Computed values

r²SCAN predicts that O at the Σ3 (111)[1-10] symmetric tilt grain boundary (coherent twin) in fcc Al (1.21 solute atoms per nm²) (remark: this method missed its lab check; the solute's site lies off the boundary plane) has a minimum segregation energy over all sites, relative to the most stable bulk Al site (negative if bound) of -0.01 eV.